DFT results

At the Boltzmann equation in PET-MAD, on a structure that the potential relaxed and DFT didn't level, La3BN3F3 in P63/m (temperature: 300) shows a wave-like tunneling fraction of κL at 300 K from the Boltzmann transport equation with a machine learning potential of 7 %, a 4ph share of the total scattering rate of heat-carrying phonons at 300 K (phonon BTE with an ML potential) of 6 % and a cutoff MFP giving half of the total lattice thermal conductivity at 300 K by the BTE with a machine-learned force field of 27.7 nm.
At the Boltzmann equation in PET-MAD, on a structure that the potential relaxed and DFT didn't level, BaReN3 in R3m (temperature: 300, grain: 50) shows a wave-like tunneling fraction of κL at 300 K from the Boltzmann transport equation with a machine learning potential of 2 %, a 4ph share of the total scattering rate of heat-carrying phonons at 300 K (phonon BTE with an ML potential) of 5 %, a cutoff MFP giving half of the total lattice thermal conductivity at 300 K by the BTE with a machine-learned force field of 44.4 nm and an average lattice thermal conductivity at 300 K for a grain size of 50 nm (BTE, machine-learning potential) of 10.29 W m⁻¹ K⁻¹.